DFT results

Within r²SCAN, Cu3MoO3F3 [R3] is found to have a 3d-projected electron count per Cu site in the occupied bands of 9.7, a band center ε_3d − E_VBM of occupied Cu states of -0.98 eV, a 4d-projected electron count per Mo site in the occupied bands of 3.5, a band center ε_4d − E_VBM of occupied Mo states of -5.79 eV, a 2p-projected electron count per O site in the occupied bands of 4.9 and a band center ε_2p − E_VBM of occupied O states of -5.61 eV.